DFT results

With r2SCAN, we obtain for a Si dangling bond (backed by three Si, a model of the Pb1 centre) near the interface of SiO2/Si(001) interface (0.6 Å into the Si from interface 2, total charge 0, reaction: Si-H + H2S → Si-SH + H2) (remark: one path at one site in one model; the reactants have a lower arrangement; not checked against measurements) an IS energy vs. isolated neutral passivated site + H2S(g) of 0.95 eV.